First-principles data

trigonal Li₂BrI (No. 156), neutral Va_Br, 36-atom cell, chemical potentials of the pure elements
functional: PBE+D3(BJ)
remark: doubtful: it includes the strain energy of another functional's geometry
ΔEf: 4.66 eV